First-principles data

[B2GP-PLYP-D3(BJ)//ωB97X-D3(BJ)] the gas-phase ion-pair formation e⁻ + H2CS → HCS⁺ + H⁻ + e⁻ (remark: not checked against measurements): thermochemical threshold energy at 0 K = 10.87 eV
[r²SCAN with semicore states] amorphous InGaZnO4 of low density (5.53 g/cm³), Zn atom (bonded to 4 O at 1.96 to 2.06 Å), defect-free, quenched sample 6 (remark: such values missed their lab check; a learned potential made the glass): quadrupole coupling C_Q of ⁶⁷Zn = 23.5 MHz
[ωB97M-V//ωB97X-D3(BJ)] gas-phase dissociative electron attachment e⁻ + MgH(OiPr) → MgH⁻ + OiPr (remark: not checked against measurements): thermochemical threshold energy at 0 K = 3.40 eV
[rev-vdW-DF2] α-Al2O3(0001) (hydroxylated, bridging OH: 15.3 nm⁻²), band of the bend of OH bonded to two Al (the highest in wavenumber of 4 such; one mode per cell) at the reacting site after the step O-H* + O-MoF5* → (O)2MoF4* + HF (earlier: MoF6 binds at O-H and loses F as HF), simulation cell of 1.4 nm² (remark: not checked against measurements; the product may have lower forms): infrared intensity (per cell, field normal to the surface) = 0.3 km/mol
[LAK + Boltzmann transport with a constant mean free path] beta-NbPt3, r2SCAN-relaxed structure, a < b < c (remark: the same calculation in r2SCAN missed its lab check; the mean Hall coefficient's sign depends on the scattering that is assumed; so anisotropic that a polycrystal's value can lie far from the mean): ordinary weak-field Hall coefficient at 295 K (negative if electron-like) (averaged over directions) = -3.84 ×10⁻¹⁰ m³/C
[HSE06 on r²SCAN geometries] amorphous In-Ga-Zn oxide (In:Ga:Zn = 1:2:1), Zn atom (bonded to 4 O; 3.97 Å from the defect) at interstitial H (charge -1; as H on metal; nearest metals Zn at 1.7 Å, In at 2.0 Å, In at 2.6 Å, Zn at 3.0 Å and Ga at 3.1 Å) (remark: such values missed their lab check; a learned potential made the glass; usually not the lowest form at this charge; the sign means little, as η is near 1): quadrupole coupling C_Q of ⁶⁷Zn = 18.7 MHz
[LDA on r²SCAN+rVV10 geometries] 180° domain wall on the (10-10) plane in wurtzite Al0.704Sc0.296N, IDB* zigzag inversion boundary, a single random decoration of 216 lattice sites (remark: not checked against measurements): wall energy = 165 mJ/m², mean barrier for the wall to move one step, held flat = 352 mJ/m²
[a collision-limit estimate on ωB97M(2)//PBE0-D3(BJ)] gas-phase reaction CoCp(CO)(PH3) → CoCp(CO) + PH3 (remark: not checked against measurements; far from the other functionals): log10 of an upper bound on the high-pressure rate constant in s⁻¹ (200 °C) = -9.6, log10 of an upper bound on the high-pressure rate constant in s⁻¹ (300 °C) = -4.7, log10 of an upper bound on the high-pressure rate constant in s⁻¹ (400 °C) = -1.2
[DFT-PBEsol] AlN in the wurtzite structure with 4.17% C and 4.17% O anion substitution, Al48C2N44O2 supercell, zero stress: static permittivity perpendicular to c (at fixed strain) = 8.48, static permittivity along c (at fixed strain) = 10.30
[transition-state theory on HSE06-D3(BJ)//r²SCAN+rVV10] amorphous Si3N4 with 4.3 NH2 and 4.3 NH per 100 Å² of surface, reaction [C6H5O]* + MoO2Cl2 → Cl* + [C6H5O]MoO2Cl at a full inhibitor layer of phenol (bound by phenol → C6H5O* + H*; 1.7 per nm²), cell footprint 1.16 nm², gas pressure set to 10 Pa (remark: not checked against measurements; its edge-sharing tetrahedra may be unusually reactive; one patch of a glass that a learned potential made; the slab has a lower form; with estimated vibrations): log10 of the rate constant of the reaction from the adsorbed state in s⁻¹ (400 °C) = -2.3
[HSE06-D3(BJ)//r²SCAN+rVV10 with a ωB97M-V cluster correction] (2×1) Si(100) with one hydrogen atom chemisorbed on each atom of the surface dimers, etch step (*Si)2(*SiH)SiF + HF(g) → (*Si)2SiF2 + *SiH2 (HF breaking the Si-Si dimer bond; biaxially strained by +2%), in-plane cell area of 1.23 nm² (remark: not checked against measurements): adsorption energy before reaction (negative if bound) = -0.34 eV, reaction energy (from the separated reactants to the product) = -1.66 eV
[rev-vdW-DF2] reaction AlH2(hfac)* → AlH(hfac)* + H* on Al-terminated θ-CuAl2(001), hfac: hexafluoroacetylacetonate (remark: this method puts whole depositions too far uphill): reaction energy (each species adsorbed separately) = 0.00 eV
[ωB97X-D3(BJ)] gaseous La(OMe), name: methoxolanthanum: Hirshfeld charge on the La atom = 0.28 e, Hirshfeld charge on the methoxo ligand = -0.28 e
[r²SCAN+rVV10] Zn and Hf co-doped wurtzite Al0.75Sc0.25N (4.17% and 4.17% of cation sites, respectively), no applied stress, one SQS realization with cell contents Al32Sc12Hf2Zn2N48: longitudinal sound speed along c at open circuit = 8.51 km/s
[r²SCAN+rVV10] amorphous SiO2 with a surface OH density of 4.1 nm⁻², etch step (*O)2SiCl2 + HCl(g) + H2O(g) → (*O)SiCl3 + *OH + H2O(g) (HCl breaking the Si-O back bond, with H2O as the proton's relay; once the site has reacted with 1 HCl), Si center, neighbors before reaction O (1.60 Å), O (1.61 Å), Cl (2.02 Å) and Cl (2.04 Å), scission of the 1.61 Å bond, 1.45 nm² cell (remark: one patch of a glass that a learned potential made; one site of one small amorphous model; the surface is metastable, as it has a lower form): highest occupied level of the slab (before the step, relative to vacuum) = -7.97 eV, lowest unoccupied level of the slab (before the step, relative to vacuum) = -1.63 eV, highest occupied level of the slab (after the step, with any gaseous product gone, relative to vacuum) = -8.08 eV, lowest unoccupied level of the slab (after the step, with any gaseous product gone, relative to vacuum) = -1.67 eV
[DFT-r2SCAN] amorphous oxide with a metal composition of In:Ga:Zn = 2:1:1, In atom (bonded to 6 O; 2.60 Å from the defect) at interstitial H (charge +1; as a hydroxyl; nearest metals Zn at 2.3 Å, Zn at 2.3 Å, In at 2.6 Å, Ga at 2.8 Å and In at 3.0 Å) (remark: such values missed their lab check, which had only other elements; a learned potential made the glass): quadrupole coupling C_Q of ¹¹⁵In = -209 MHz, field-gradient asymmetry η = 0.74
[HSE06 on r²SCAN+rVV10 geometries] polar orthorhombic (Pca21) HfO2 with Pb on 9.38% of the cation sites and compensating vacancies on 4.69% of the O sites, fully relaxed, one Hf29Pb3O61 SQS, lowest unconstrained polarization switching pathway found for 32 f.u.: calculated band gap (at the transition state) = 3.89 eV
[DFT-HSE06] HfO2 on Si(001) with an interfacial SiO2 layer, O atom (bonded to 3 Hf at 1.97 to 2.27 Å; 3.6 Å into the amorphous HfO2 from the SiO2/HfO2 interface nearest the channel's lower face) in a stack (remark: one small model of the interface): intrinsic-atomic-orbital (IAO) charge of O (ground state) = -0.74 e
[rev-vdW-DF2 on r²SCAN+rVV10 geometries] non-crystalline SiCN hydrogenated to 21 at.% H (cell formula Si46N32C26H28), one HF molecule, bottleneck of a single cell, ring of 9 Si + 4 C + 5 N, center 1.35 Å from nearest unperturbed host atom, min. contact H–H 1.80 Å (remark: not checked against measurements; the glass is a bond-switching model; for the intact gas, which may also react with the glass): barrier to permeation (highest point of the easiest path through the glass, relative to the free gas) = 1.02 eV, barrier to diffusion (highest point of the easiest path through the glass, relative to the lowest site) = 1.74 eV
[DFT-HSE06] O vacancy in the interface region of SiO2 on Si(001), model 3, 2.7 Å from interface 1 in a-SiO2, coordinated by 2 Si (remark: one site in one model): net spin moment (charge state +2) = 0.00 μB, shortest distance across the vacancy, Si-Si (charge state +2) = 5.03 Å
[LAK on r²SCAN geometries] amorphous indium-zinc oxide (1:1 In:Zn), O atom (bonded to 2 In and 1 Zn at 1.93 to 2.10 Å), undefected host, quenched structure no. 4 (remark: such values missed their lab check; a learned potential made the glass): quadrupole coupling C_Q of ¹⁷O = 4.47 MHz
[r²SCAN+rVV10] glassy ZrO2, one N2 molecule, transition state at a single cell's bottleneck: centre to nearest atom of the empty glass 1.2 Å, ring composition 5 Zr and 5 O, shortest guest–glass separation N···O 2.25 Å (remark: a learned potential made the glass; bonds of the glass change; for the intact gas, which may also react with the glass; a lower path may be missing): Bader charge of the molecule = -0.21 e, bond length in the molecule = 1.129 Å, largest displacement of an atom of the glass = 1.41 Å, strain energy of the glass = 2.50 eV, strain energy that stays once the gas is removed = 0.10 eV
[ωB97M-V//ωB97X-D3(BJ)] gas-phase O-loss channel [SiOClBr]⁺ → [SiClBr]⁺ + O (remark: not checked against measurements): dissociation energy at 0 K = 4.33 eV
[HSE06-D3//r²SCAN+rVV10] CoCp2 adsorbed on amorphous HfO2 with 6.7 OH per nm², undissociated, 0.84 molecules/nm² (remark: not checked against measurements; one small patch, and a learned potential made the glass): adsorption energy (negative if bound) = -1.26 eV
[DFT-r2SCAN] amorphous indium-zinc oxide (2:1 In:Zn), In atom (bonded to 4 O; to 5 O without the defect; 2.40 Å from the defect) at an O vacancy (charge 0; the missing O was bonded to 2 In and 2 Zn; nearest metals In at 1.7 Å, Zn at 2.2 Å, In at 2.4 Å, Zn at 2.6 Å and Zn at 3.3 Å) (remark: not checked against measurements; a learned potential made the glass; with the core hole its sign may differ): initial-state In 1s binding-energy shift (relative to its element's mean in the defect-free film) = 0.40 eV, initial-state In 1s binding-energy shift (relative to the same atom without the defect) = 0.54 eV
[one-shot HSE06 on r²SCAN+rVV10 orbitals and geometries] unsupported 5-cation-layer Hf0.5Zr0.5O2 (111) slab cleaved from the monoclinic P21/c phase, alternate-plane Hf/Zr ordering, 4 O_ads (peroxo) per 49 Å² on each side (remark: not checked against measurements): surface energy (mean of both faces, relative to the crystal and free O2 at 0 K) = 2.17 J/m2, energy relative to the bulk monoclinic (P21/c) phase and free O2 at 0 K = 664.0 meV per cation, energy change from the bare film (per O added as a peroxide, taking up O2, negative if favorable) = 0.671 eV, change in ionisation energy from the bare film (from the bulk band edge, mean of both faces) = 1.05 eV
[LAK + Landauer transport] C54 TiSi2 (011) twin boundary with Ag substituting for Si, 0.88 solute atoms per nm², with a the shortest axis and c the longest (remark: the same calculation in r2SCAN missed its lab check on pure metals' clean boundaries; may not be converged): specific resistance added to the clean boundary's = 0.314 fΩ m², specific resistance = 1.13 fΩ m², mean electron reflection probability = 41.0 %, Landauer conductance per area = 0.3633 ×10¹⁵ S/m²
[r²SCAN+rVV10] molybdenite (moly disulfide) (No. 194), Ta interstitial (remark: the spin is unsure; a lower state may be missing; this charge state isn't settled): local moment on the Ta atom (charge 0, in its PAW sphere) = 0.20 μB
[ωB97M-V/C-PCM//B3LYP-D4] aqueous cleavage of the Si-Si bond of SiH3-SiH3 (a cluster model of silicon) by water (helped by H3PO4), adduct-free direct pathway, 1 M etchant, 3 added explicit waters (remark: this method missed its lab check; the change with temperature is unreliable): log10 of the Eyring rate per bond in s⁻¹ (80 °C, 1 mol/L of etchant) = -11.0, log10 of the Eyring rate per bond in s⁻¹ (160 °C, 1 mol/L of etchant) = -8.3
[optB88-vdW//rev-vdW-DF2] reaction Ni(Me-amd)2(g) + 2/3 Si3H8(g) → NiSi2(s) + 2 CH3NC(CH3)NCH2(g) + 11/3 H2(g), Me-amd: N,N'-dimethylacetamidinate (remark: this method missed its lab check, putting depositions too far uphill): electronic reaction energy = 0.60 eV, reaction free energy with each gas at 1 bar (200 °C) = -2.09 eV, reaction free energy with each gas at 1 bar (300 °C) = -2.56 eV, reaction free energy with each gas at 1 bar (400 °C) = -3.04 eV
[DFT-r2SCAN] random bcc Mo0.5Ta0.5 at a shear displacement of b/2 on the (110) plane (b = 1/2[1-11]), before any segregation (remark: rough): expansion normal to the fault = 0.21 Å
[DFT-PBEsol] contact between two silicon-terminated (111) faces of fluorite-phase CoSi2 with 11.4 chlorine atoms per square nanometer in between, listed from the bottom up, close-packed rows parallel, the two leads twinned (remark: the same calculation in r2SCAN missed its lab check; an idealized interface; a small or negative work is unsure): work of separation (at the weakest cut) = 0.06 J/m²